Simulation summary

one-shot HSE06 on r²SCAN+rVV10 orbitals and geometries gives a freestanding (001)-oriented HfO₂ thin film 3 cation layers thick, cut from the ferroelectric orthorhombic Pca2_1 phase (polarization along c, 1 F⁻ adsorbed on the positive surface and 1 O replaced by F on the negative surface per 26 Å² cell) (remark: not checked against measurements) a surface formation energy (mean of both faces, relative to the crystal and free HF and H2O at 0 K) of 1.06 J/m², an energy with respect to the bulk monoclinic (P21/c) phase and isolated HF and H₂O molecules at 0 K of 651.4 meV per cation, an E_rel of the parent crystal (reference: bulk monoclinic P21/c) of 71.9 meV per cation, a reaction energy ΔEr of the bare film with HF, releasing H₂O, per pair of charges placed on the faces (negative if exothermic) of -3.967 eV and a change in ionization potential relative to the bare film (from the bulk VBM, averaged over both surfaces) of -0.07 eV. PBEsol on r²SCAN+rVV10 geometries predicts that a vacuum-separated ZrO₂ (100) slab containing 3 cation layers and constructed from the monoclinic structure (space group P21/c) (adsorbate-free) (remark: not checked against measurements) has a surface formation energy (mean of both faces) of 1.98 J/m², an excess energy over the monoclinic bulk crystal (space group P21/c) of 1143.3 meV per cation and an absolute value of the vacuum-level discontinuity across the film of 1.09 eV. r²SCAN on r²SCAN+rVV10 geometries predicts that a free-standing (0001) film of 6 cation layers cut from wurtzite (P63mc) ZnO (2×2 cell, with 2 × (F⁻ added on the positive face and H⁺ added on the negative face) per 36 Å² cell) (remark: not checked against measurements) has a surface formation energy (mean of both faces, relative to the crystal and free HF at 0 K) of 0.32 J/m² and an excess energy over bulk wurtzite (space group P63mc) and isolated HF at 0 K of 59.6 meV per cation. r²SCAN on r²SCAN+rVV10 geometries predicts that a free-standing (110) film of 3 cation layers cut from α-PbO2-type (Pbcn) GeO2 (indexed on a 4.3 × 5.3 × 4.8 Å cell, bare) (remark: not checked against measurements) has a surface formation energy (mean of both faces) of 1.43 J/m², an energy relative to bulk rutile (P42/mnm) of 594.2 meV per cation, a bulk energy of the corresponding polymorph with respect to rutile (P42/mnm) of 108.8 meV per cation and an absolute value of the vacuum-level discontinuity across the film of 0.00 eV. LDA on rescaled PBEsol geometries predicts that the (354) surface of Al (space group Fm-3m) (unreconstructed, vicinal to (111)) (remark: not checked against measurements) has a surface formation energy of 1.10 J/m². Measurements on Al (Fm-3m) find a mean surface energy of 0.98 J/m² (crystal-vapor). optB88-vdW//rev-vdW-DF2 gives a (001)-oriented surface of dinickel silicide (space group Pnma, no. 62) (outer planes as cut: Ni/Ni/Si/Ni at depths of 0.0/0.9/1.2/1.9 Å, axes: 5.0 × 3.7 × 7.0 Å) (remark: not checked against measurements) a surface formation energy (at mid-range chemical potentials) of 2.53 J/m². r²SCAN+rVV10 predicts that a free-standing (001) film of 6 cation layers cut from polar orthorhombic (Pca21) Hf0.5Zr0.5O2 (polar axis c, Hf and Zr in alternate planes, with 3 H2O taken up on each face and 1 × (H⁺ taken off on the positive face and H⁺ added on the negative face) per 26 Å² cell) (remark: not checked against measurements) has a surface formation energy (mean of both faces, relative to the crystal and free H2O at 0 K) of -0.58 J/m², a relative energy ΔE taking the bulk m-phase (P21/c) and isolated H₂O at 0 K as zero of -120.1 meV per cation and an E_rel of the parent crystal (reference: bulk monoclinic P21/c) of 39.3 meV per cation. LDA on r²SCAN+rVV10 geometries gives a freestanding (100)-oriented cubic fluorite CeO₂ (Fm-3m) film 3 cation layers thick (adsorbate-free) (remark: not checked against measurements) a surface formation energy (mean of both faces) of 1.84 J/m², an energy relative to the bulk cubic (fluorite, Fm-3m) phase of 1125.7 meV per cation and an absolute value of the vacuum-level discontinuity across the film of 0.00 eV. r²SCAN+rVV10 on rescaled PBEsol geometries predicts that a (320)-oriented surface of nickel monoaluminide (space group Pm3̄m, no. 221) (off-axis (110), non-reconstructed, step termination of lowest PBEsol energy at midpoint μ, min. coordination 8 at Al, aluminum surplus of 0.5 atoms/period after accounting for bulk and terraces) (remark: not checked against measurements) has a surface formation energy (chemical potentials midway between the pure elements' limits) of 2.14 J/m². PBEsol gives the crystal surface cut parallel to the (2 1 1̄) plane of tungsten disilicide (C11b structure, unreconstructed, vicinal to (110), second lowest-energy edge termination in PBEsol at midway chemical potentials, whose least coordinated atom is Si with 5 neighbours, with 1 more Si atom per period than the crystal and its terraces would have) (remark: not checked against measurements) a surface formation energy (chemical potentials midway between the pure elements' limits) of 2.68 J/m². RPBE//rev-vdW-DF2 gives the (210) surface of PdAl (space group P213) (outer planes as cut: AlPd/AlPd/Pd/Al at depths of 0.0/1.5/1.7/1.8 Å) (remark: not checked against measurements) a surface formation energy of 1.67 J/m². optB88-vdW//rev-vdW-DF2 gives a (102)-oriented surface of Rh₂Si (space group Pnma, no. 62) (outer planes as cut: Rh/Rh/Rh/Si at depths of 0.0/0.4/0.9/1.1 Å, axes: 5.5 × 3.9 × 7.4 Å) (remark: not checked against measurements) a surface formation energy (at mid-range chemical potentials) of 2.08 J/m².